{"compound": "AgMgGaSe₃", "space_group": "Cm, No. 8", "method": "r²SCAN+rVV10", "⟨q_Bader⟩(Ag) [e]": 0.32, "⟨q_Bader⟩(Mg) [e]": 1.64, "⟨q_Bader⟩(Ga) [e]": 1.11, "⟨q_Bader⟩(Se) [e]": -1.02}